Task: estimate the rigid-ion Morse (force field) result for ordered Sr0.5Ca0.5Zr0.5Ti0.5O3 in I-4 (remark: doubtful: the cell and its end members may not have kept one structure).
Answer: ΔH_mix relative to Sr2ZrTiO6 (I4/m) and Ca2ZrTiO6 (I4/m) 7.681 meV/atom